Calculated properties

PBE0-D3(BJ) gives the gas-phase reaction CH3NCCH2 → CH2CN + CH3 a reaction enthalpy at 298 K of 228.5 kJ/mol and a reaction entropy at 298 K and 1 bar of 154 J/(mol K). ωB97M-V//ωB97X-D3(BJ) gives the gas-phase reaction BBr3 + HCOOH → BBr2OCHO + HBr a reaction enthalpy at 298 K of -27.3 kJ/mol, a Gibbs energy of reaction at 100 °C and 1 bar of -25.3 kJ/mol, a Gibbs energy of reaction at 200 °C and 1 bar of -24.4 kJ/mol, a Gibbs energy of reaction at 300 °C and 1 bar of -23.6 kJ/mol and a Gibbs energy of reaction at 400 °C and 1 bar of -22.8 kJ/mol. ωB97M(2)//PBE0-D3(BJ) predicts that the gas-phase reaction Al(C2H5)2(hfac) → AlH(C2H5)(hfac) + C2H4 (hfac: hexafluoroacetylacetonate) (remark: not checked against measurements) has a reaction enthalpy at 298 K of 125.3 kJ/mol. CCSD(T)//PBE0-D3(BJ) gives the gas-phase reaction Ru(EtCp)(dmpd) + H2O → Ru(dmpd)(OH) + EtCpH (dmpd: 2,4-dimethylpentadienyl) (remark: not checked against measurements) a reaction enthalpy at 298 K of 238.9 kJ/mol. CCSD(T)//PBE0-D3(BJ) gives the gas-phase reaction BH2(iBu) → BH + isobutane (remark: not checked against measurements) a reaction enthalpy at 298 K of 334.0 kJ/mol. ωB97M-V//PBE0-D3(BJ) gives the gas-phase reaction Si(NEt2)4 + H2O → Si(NEt2)3(OH) + HNEt2 (remark: not checked against measurements) a reaction enthalpy at 298 K of -39.6 kJ/mol, a Gibbs energy of reaction at 298 K and 1 bar of -64 kJ/mol, a Gibbs energy of reaction at 500 K and 1 bar of -79 kJ/mol and a Gibbs energy of reaction at 700 K and 1 bar of -93 kJ/mol. CCSD(T)//PBE0-D3(BJ) predicts that the gas-phase reaction Ni(CH2CHCH2)Cp → Ni + cyclo[CH(CH2CHCH2)CHCHCHCH] (remark: not checked against measurements; a large T1 diagnostic; a ground state's spin is unsure) has a reaction enthalpy at 298 K of 416.2 kJ/mol. r2SCAN-D4//ωB97X-D3(BJ) gives the ligand-exchange pathway from AlH(CH3)2 + Al(C2H5)3 to AlH(C2H5)(CH3) + Al(C2H5)2(CH3) in the gas phase (remark: not checked against measurements) a reaction enthalpy at 298 K of -0.2 kJ/mol. CCSD(T)//PBE0-D3(BJ) predicts that the gas-phase reaction SnH3(OiPr) → SnH4 + Me2CO (remark: not checked against measurements) has a reaction enthalpy at 298 K of 64.6 kJ/mol. r2SCAN-D4//ωB97X-D3(BJ) gives the gas-phase reaction AlCl3 + H2O2 → Al(OOH)Cl2 + HCl a reaction enthalpy at 298 K of -1.8 kJ/mol. CCSD(T)//PBE0-D3(BJ) predicts that the gas-phase reaction NbH5 + H2O → NbH4(OH) + H2 (remark: not checked against measurements) has a reaction enthalpy at 298 K of -193.5 kJ/mol. optB88-vdW//PBE0-D3(BJ) gives the gas-phase reaction SiH(CH3)3 → Si(CH3)2 + CH4 (remark: not checked against measurements) a reaction enthalpy at 298 K of 211.6 kJ/mol. ωB97M-V//PBE0-D3(BJ) gives the gas-phase reaction Al(N(CH3)2)2(hfac) → Al(N(CH3)2)(hfac) + N(CH3)2 (hfac: hexafluoroacetylacetonate) (remark: not checked against measurements) a reaction enthalpy at 298 K of 288.8 kJ/mol. PBE0-D3(BJ)//ωB97X-D3(BJ) gives the gas-phase reaction HfCpCl3 + Si(OOH)(OSiH3)3 → Hf(OOSi(OSiH3)3)Cl3 + CpH (second reactant: a molecular model of a hydroperoxide; surface modeled: silica) (remark: not checked against measurements; the new group bends back onto the metal, which a surface may not allow) a reaction enthalpy at 298 K of -6.0 kJ/mol. ωB97M-V//PBE0-D3(BJ) predicts that the gas-phase reaction ZnH(OMe) → Zn + MeOH (remark: not checked against measurements) has a reaction enthalpy at 298 K of 20.3 kJ/mol, a Gibbs energy of reaction at 298 K and 1 bar of -10 kJ/mol, a Gibbs energy of reaction at 500 K and 1 bar of -32 kJ/mol and a Gibbs energy of reaction at 700 K and 1 bar of -53 kJ/mol. CCSD(T)//PBE0-D3(BJ) gives the gas-phase reaction Mg(EtCp)2 + HF → Mg(EtCp)F + EtCpH (remark: not checked against measurements) a reaction enthalpy at 298 K of -27.7 kJ/mol.